Crystal & Space group & System & Functional & Remark & Cubic anharmonic force as a percentage of the harmonic force at classical thermal displacements & Percentage of the inverse lifetime of heat-carrying phonons due to four-phonon collisions & 100 × κ$_C$/(κ$_P$ + κ$_C$) \\
\hline
cubic ZnCoCr$_4$O$_8$ & F$\bar{4}$3m & absolute temperature 600 K & r2SCAN+U & - & 21 & 9 & 3 \\
cubic AgCr$_4$SnSe$_8$ & F$\bar{4}$3m & absolute temperature 600 K & DFT-r2SCAN & - & 27 & 13 & 12 \\
CsCl-type CsBr & Pm$\bar{3}$m & absolute temperature 300 K & r2SCAN+rVV10 & - & 28 & 30 & 3 \\
orthorhombic CuCo$_3$Sn$_2$S$_8$ & Imm2 & absolute temperature 600 K & DFT-r2SCAN & - & 24 & 8 & 8 \\
cubic ZnIr$_2$S$_4$ & Fd$\bar{3}$m & absolute temperature 300 K & DFT-r2SCAN & - & 13 & 6 & 1 \\
orthorhombic LaOS & Cmce & absolute temperature 300 K & DFT-r2SCAN & - & 16 & 5 & 4 \\
trigonal NiGeTeO$_6$ & P$\bar{3}$1c & absolute temperature 300 K & r2SCAN+U & - & 11 & 5 & 2 \\
rhombohedral Ni$_5$O$_8$ & R$\bar{3}$m & absolute temperature 300 K & r2SCAN+U & - & 13 & 3 & 1 \\
Pr2Te4O11 & C2/c & at 600 K & DFT-r2SCAN & - & 23 & 19 & 44 \\
monoclinic ZnCoO$_3$ & C2/c & absolute temperature 300 K & r2SCAN+U & - & 15 & 7 & 3 \\
trigonal BaSnTeO$_6$ & P$\bar{3}$1c & absolute temperature 300 K & DFT-r2SCAN & - & 13 & 7 & 4 \\
rhombohedral RbTmO$_2$ & R$\bar{3}$m & absolute temperature 600 K & DFT-r2SCAN & - & 25 & 21 & 6 \\
rutile MgF$_2$ & P4$_2$/mnm & absolute temperature 300 K & DFT-r2SCAN & - & 17 & 8 & 2 \\
cubic Ba$_2$RhNbO$_6$ & Fm$\bar{3}$m & absolute temperature 300 K & DFT-r2SCAN & - & 14 & 4 & 3 \\
tetragonal MgRu$_2$O$_6$ & P4$_2$/mnm & absolute temperature 300 K & DFT-r2SCAN & - & 15 & 3 & 2 \\
rhombohedral SnTe & R3m & absolute temperature 300 K & r2SCAN+rVV10 & These force constants put the top of the spectrum at 143 cm⁻¹, where frozen waves give 133, so the fit is doubtful & 27 & 26 & 3 \\